With LAK, we obtain for zinc-blende BeSe [F-43m] (+1.2% biaxial strain in the (111) plane) a cell volume per atom of 18 Å3/atom.